{"formula": "trigonal MoSTe", "sg": "P-3m1", "case": "2D sheet, 1 layer thick", "xc": "LDA (VWN)", "calculated band-gap energy [eV]": 1.16}
{"formula": "monoclinic aluminium tantalate (AlTaO4)", "sg": "C2/m", "xc": "GW (G₀W₀@PBE)", "calculated band-gap energy [eV]": 6.22}
{"formula": "BiS4SbSn", "case": "neutral Bi-on-Sb antisite defect in a sheet, relative to the pure elements, supercell of 28 atoms", "xc": "MACE-MPA-0 (machine-learned potential)", "formation enthalpy [eV]": -0.45}
{"formula": "cubic LiMg2Pt (110)", "sg": "Fm-3m", "case": "11.3 Å thin film", "xc": "PBEsol", "average DOS within approximately ±0.2 eV of the Fermi level [states/eV per atom]": 0.399}
{"formula": "trigonal GeSiSn", "sg": "P3m1", "case": "neutral vacancy on the Si sublattice (next to 3 Ge and 1 Sn), 24-atom simulation cell", "xc": "PBE", "average DOS within approximately ±0.4 eV of the Fermi level [states/eV per atom]": 0.162}
{"formula": "cubic CaLuNa3Se4", "sg": "P-43m", "case": "neutral Na-on-Lu antisite defect, 36-atom simulation cell", "xc": "r2SCAN", "net magnetic moment of the simulation cell (spin only) [μB]": 2, "max. atomic spin moment m_s [μB]": 0.198}
{"formula": "monoclinic zinc tungstate", "xc": "HSE06@PBE", "calculated band-gap energy [eV]": 4.70}
{"formula": "LaNbO4", "sg": "I41/a", "case": "(001) surface, 14.7 Å film", "xc": "PBE", "nearest-neighbor distance averaged over all atoms [angstrom]": 1.969, "film thickness measured between the outermost atomic centers [angstrom]": 13.52, "shortest interatomic distance d_min [angstrom]": 1.832}
{"formula": "GaAlP2", "sg": "P3m1", "case": "(11-20) surface, 5.8 Å film", "xc": "LDA", "remark": "doubtful: it includes the strain energy of another functional's geometry", "surface energy [J m⁻²]": 1.02}
{"formula": "tetragonal CHf4N2 (100)", "sg": "I4/mmm", "case": "6.7 Å thin film", "xc": "r2SCAN", "work function Φ [eV]": 2.82}
{"formula": "rhombohedral Ga5InN6", "sg": "R3", "case": "P substituting for N (site 2 of 4), 1/12 substitution", "xc": "PBE+D3(BJ)", "calculated largest eigenvalue gap in the neighborhood of the Fermi level [eV]": 1.046, "calculated HOMO-LUMO energy gap ΔE_HL [eV]": 1.046}
{"formula": "trigonal Hg2S2SeZn", "sg": "P3m1", "case": "neutral Hg-on-Zn antisite defect, relative to the pure elements, supercell of 24 atoms", "xc": "LAK", "remark": "doubtful: it includes the strain energy of another functional's geometry", "formation enthalpy [eV]": 1.72}